Formula & System & Functional & Remark & Shift in adsorption energy vs. the clean surface (positive if weaker) [eV] \\
\hline
HI on Rh(111) in the presence of preadsorbed acac (1.9 ligands/nm²) & 1.57 nm² cell, acac: acetylacetonate & optB88-vdW//rev-vdW-DF2 & the same calculation in rev-vdW-DF2 missed its lab check on clean surfaces; an adsorbed state may be short-lived; the clean surface's cell may differ in width & 0.07 \\
BH2 on the (321) surface of molybdenum precovered with 3.0 (CH3)3CN species per nm² & 1.67 nm² cell & optB88-vdW//rev-vdW-DF2 & the same calculation in rev-vdW-DF2 missed its lab check on clean surfaces; the layer rearranges into a lower form than its reference; the search may have missed a lower arrangement of the layer; the clean surface's cell may differ in width & -0.22 \\
HCO adsorbed on Ir(211) precovered with 1.6 hfac per nm² & 1.82 nm² cell, hfac: hexafluoroacetylacetonate & rev-vdW-DF2 & this method missed its lab check on clean surfaces; the clean surface's cell may differ in width & -0.02 \\
hydrogen atom on ruthenium (0001) at a Me-amd precoverage of 3.1 per nm² & 1.59 nm² cell, Me-amd: N,N'-dimethylacetamidinate & r²SCAN+rVV10//rev-vdW-DF2 & the same calculation in rev-vdW-DF2 missed its lab check on clean surfaces; the clean surface's cell may differ in width & 0.03 \\